With rev-vdW-DF2, we obtain for trigonal Ga<sub>2</sub>AlAg<sub>3</sub>S<sub>6</sub> in P31m, #157 (remark: doubtful: it includes the strain energy of another functional's geometry) an alloy formation enthalpy from the P3m1 parent compounds AgAlS<sub>2</sub> and AgGaS<sub>2</sub> of 1.662 meV atom⁻¹.